| compound | space group | case | functional | remark | result |
|---|---|---|---|---|---|
| atomic I adsorbed on Rh(111) precovered with 9.9 F per nm² | - | 1.01 nm² cell | optB88-vdW//rev-vdW-DF2 | the same calculation in rev-vdW-DF2 missed its lab check on clean surfaces | adsorption energy ΔE_ads (exothermic negative) -2.88 eV; adsorption energy penalty vs. the clean surface (positive = weaker binding) 0.43 eV |
| bixbyite In2O3 | Ia-3 | N on O's site next to Ti on In's site, charge 0, C1 symmetry, local vibrational mode: the highest of 3, mainly a stretch of Ti-N | HSE06 at r2SCAN's lattice | its lab check passed, but had no case like this; the structure may be metastable in r2SCAN | harmonic wavenumber 781 cm-1 |
| Dy2O3 | Ia-3 | Ca on Dy's site, on the 8a site with 6 O neighbours at a mean 2.28 Å | r2SCAN meta-GGA | - | Q_Bader(Ca), q = +1 1.59 e |
| layered hexagonal phase of GaN containing zinc at 4.17% and tin at 4.17% of the cation sites, constrained to stay flat | - | fully relaxed, single Ga44Zn2Sn2N48 SQS | r2SCAN meta-GGA | the same calculation in HSE06 missed its lab check | calculated energy gap (counting any defect levels) 1.62 eV |
| crystalline ZnTe (F-43m) containing 6.25 Al_Zn impurities per hundred Zn sites (1.1×10²¹ cm⁻³) | - | without spin-orbit coupling, r2SCAN+rVV10 cell size and shape kept as before doping, periodically spaced neutral dopants | TASK on r2SCAN geometries | the same calculation in HSE06 missed its lab check; the sampled k-points may miss some valleys | E_F − E_VBM 3.162 eV; increase in the optical gap ΔE_g,opt 0.635 eV; electron effective mass from the plasma frequency 0.304 m0; bare plasma energy 2.24 eV |
| amorphous phase of In-Ga-Zn-O with 1:4:1 cation stoichiometry | - | Ga atom (neighbours O at 1.87, 1.88, 1.94 and 2.22 Å; H at 1.73 Å; nearest metal Zn at 2.99 Å; 1.73 Å from the defect) at an O vacancy holding two H (charge +2; as one H on metal and a hydroxyl; the missing O was bonded to 1 In, 1 Ga and 1 Zn; nearest metals Ga at 2.0 Å, In at 2.2 Å, Zn at 2.2 Å, Ga at 3.2 Å and Ga at 3.8 Å) | HSE06 ΔSCF on r2SCAN geometries | not checked against measurements; a learned potential made the glass; without the cell's charged background, about 0.2 eV higher per unit of positive charge | Ga 2p core-level shift (CLS) from the mean Ga binding energy in the pristine film 0.49 eV |
| amorphous oxide of Ga and Zn in the atomic ratio 1:5 | - | Zn atom (bonded to 4 O; to 5 O without the defect; 2.48 Å from the defect) at interstitial H (charge -1; as H on metal; nearest metals Zn at 1.6 Å, Zn at 1.7 Å, Zn at 2.5 Å, Zn at 3.0 Å and Ga at 3.0 Å) | LAK on r2SCAN geometries | such values missed their lab check; a learned potential made the glass; usually not the lowest form at this charge; includes a lasting rearrangement of the glass; the sign means little, as η is near 1 | electric quadrupole interaction constant C_Q(⁶⁷Zn) -11.8 MHz |
| α-In2Se3-type GaInS3 QL, atomic order S-Ga-S-In-S (bottom first) | - | relaxed from a polar start, tetrahedral metal below and octahedral metal above | r2SCAN meta-GGA | not checked against measurements | unit cell length a 3.764 Å; distance between the top and bottom atomic planes 6.08 Å; height of the central anion layer above the metals' mean position 0.263 Å; vertical electric polarisation P_2D (upwards taken as positive) -15.14 pC/m; vacuum-to-vacuum electrostatic potential step (top minus bottom) -1.710 V |
| β-Si3N4(0001) surface with 6.0 OH/nm² and 6.0 NH/nm² | - | ordered monolayer of the silanetriol C6H7F9O3Si (O-H* + R-Si(OH)3 → O-Si(OH)2R* + H2O, R = 1H,1H,2H,2H-perfluorohexyl), coverage 2 molecules nm⁻², 1 per surface cell | rev-vdW-DF2 | this kind of calculation missed its lab check; such changes were mostly too negative; the silanes aren't cross-linked | WF shift vs. uncoated substrate (flat-band vacuum-level step) -1.41 eV |
| inverse spinel SnZn2O4 | P4_122, no. 91 | Ti_i defect | DD-RSH-CAM | the guest may have taken a host atom's site; this charge state isn't settled | nearest-neighbour distance d_NN of Ti (neighbour: O), charge +4 1.87 Å; nearest-neighbour distance d_NN of Ti (neighbour: O), charge +3 1.99 Å |
| amorphous phase of In-Ga-Zn-O with 3:1:2 cation stoichiometry | - | O atom (bonded to 2 In and 1 Ga; 3.97 Å from the defect) at an O vacancy with one H 2.3 Å away (charge -1; as H on metal; the missing O was bonded to 3 In and 1 Ga; the metals nearest to the vacant site are Ga at 1.8 Å, In at 2.1 Å, In at 2.3 Å, In at 2.7 Å and Zn at 3.0 Å) | r2SCAN meta-GGA | not checked against measurements; a learned potential made the glass; the structure isn't a minimum in HSE06; it may ionize in a larger cell; metals trap two of the electrons, and in HSE06 such forms are almost never as stable as charge +1; without the cell's charged background, about 0.2 eV higher per unit of positive charge; with the core hole its sign may differ | initial-state O 1s core-level binding energy shift relative to the O average in the defect-free film -0.22 eV; initial-state contribution to the O 1s binding energy shift, referenced to the same atom with no defect present 0.07 eV |
| initially bare NiSi(010), in the setting Pnma, whose b is the shortest axis, after adsorbing 14.2 O per nm² | - | 1.13 nm² cell | r2SCAN+rVV10 | a rebuilt layer, which a real surface needn't reach; from a provisional projection; the starting surface has a lower form | O-Si ICOHP (avg.), added O attached to 2 Si -8.61 eV; average O–Si ICOBI of added O atoms coordinated to 2 Si 0.75 |
| clean Mo(110) surface | - | C atom (bonded to 3 H and Si) of intact adsorbed SiMeCl3, adsorption density 0.89 nm⁻² | r2SCAN ΔSCF on r2SCAN+rVV10 geometries | its lab check passed, but had no case like this; at best metastable, as a reacted form is lower | C 1s core-level binding energy relative to E_F (calibrated against one experimental peak) 285.03 eV |
| Y:HfO2 in the non-polar Pbcn phase, with Y on 6.25% of cation sites and compensating V_O on 1.56% of O sites | - | on a (111) polar-phase template at +3% epitaxial strain, in its own energetically favored orientation, one Hf30Y2O63 quasirandom configuration | DFT (PBEsol) | not checked against measurements | pseudocubic short-axis length 5.043 Å; intermediate pseudocubic lattice parameter 5.214 Å; length of the longest pseudocubic cell edge 5.545 Å |
| AlP | F-43m | in tension along [111], other stresses relaxed | r2SCAN meta-GGA | - | transverse strain perpendicular to the loading direction and to [1-10] at 15% tensile strain -1.8 %; transverse strain perpendicular to the loading direction and to [1-10] at 17.5% tensile strain -1.9 %; transverse strain perpendicular to the loading direction and to [1-10] at 20% tensile strain -1.8 % |
| N2O adsorbed on GaN(0001) with NH2 on 3/4 of the top Ga atoms and NH3 on the remaining 1/4 | - | molecular adsorption, coverage 0.95 nm⁻² | RPBE-D3//r2SCAN+rVV10 | not checked against measurements; the slab has an unscreened polarization field | adsorbate binding energy E_b (more negative = stronger binding) -0.18 eV |
| clean InN (10-10) facet | - | reaction GeH4(g) → GeH3* + H* (dissociative adsorption; GeH3 goes to the In atom and H to the N atom) at two bonded surface atoms (bare In and bare N), 1.61 nm² supercell | transition-state theory on HSE06-D3(BJ)//r2SCAN+rVV10 | r2SCAN+rVV10 missed its lab check on barriers; the saddle may be that of another motion | log k (base 10, s⁻¹) relative to an intermediate as the starting state, T = 400 °C 2.8; log k (base 10, s⁻¹) relative to an intermediate as the starting state, T = 550 °C 4.6; log k (base 10, s⁻¹) relative to an intermediate as the starting state, T = 700 °C 5.9 |
| anatase TiO2 | - | Y_Ti-Y_Ti associate, charge state -1, total spin 1/2, approximate point group C1 | DD-PBE0 on HSE06 geometries | - | total spin-up minus spin-down population of the O atoms 1.04 electrons; total spin-up minus spin-down population of the Ti atoms -0.04 electrons; total spin-up minus spin-down population of the Y atoms 0.00 electrons |
| SnF4(001) slab | - | reaction Sn* + 4 F* + HBr(g) → Sn vacancy + SnF3Br(g) + HF(g) at a top Sn atom (originally bonded to 6 F), 1.65 nm² supercell | RPBE//r2SCAN+rVV10 | r2SCAN+rVV10 missed its lab check on which materials etch | overall ΔE per removed atom 0.88 eV |
| 4-cation-layer (10-10) free-standing slab of La2O3 in the hexagonal P-3m1 phase | - | 2×1 slab supercell, top and bottom each binding 2 HF per 48 Å² cell, (hkl) in the 3.9 × 3.9 × 6.1 Å setting | HSE06 on r2SCAN+rVV10 geometries | not checked against measurements; sensitive to the arrangement of H; the k-mesh can miss a band edge | mean ionization potential (IP) of the top and bottom surfaces 6.64 eV; electron affinity averaged over both surfaces 1.35 eV; calculated energy gap (counting any surface states) 5.28 eV |
| TiN(001)/a-HfO2/TiN(001) stack | - | N atom (bonded to 4 Ti at 1.98 to 2.09 Å; 2.2 Å from the defect's centre; in the electrode's outer plane) at a Ti vacancy (in the electrode's outer plane) in a stack | LAK ΔSCF on r2SCAN geometries | atoms' shifts narrowly missed their lab check; one small model of the interface; the stack has a lower, rebuilt form | N 1s BE shift vs. the same atom without the defect -0.69 eV |
| clean AlN(10-10) | - | reaction GeH4(g) → GeH3* + H* (dissociative adsorption; GeH3 goes to the Al atom and H to the N atom) at two top atoms that face each other across a trough (bare Al and bare N), 1.23 nm² cell | RPBE//r2SCAN+rVV10 | r2SCAN+rVV10 missed its lab check on barriers | ΔE‡ (from the adsorbed state) 0.40 eV; E_TS − E(separated reactants) 0.33 eV; barrier for the reverse reaction 1.70 eV |
| cubic Sc2O3 | - | Br_O defect | HSE06 hybrid DFT | a further charge may be stable; the carriers may be the host's own; a charge may not be stable; this method missed its lab check | highest stable charge state 5 e |
| V_W near the a-Al2O3/1L-WSe2 interface | - | 3.2 Å into the monolayer WSe2 from interface 2, at a site bonded to 6 Se, Fermi level at the VBM of monolayer WSe2, against bcc W | HISS | one site in one model; a hybrid's energy for a metal is a doubtful reference; not checked against measurements | formation energy of the +1 charge state 6.23 eV; formation energy of the 0 charge state 6.13 eV |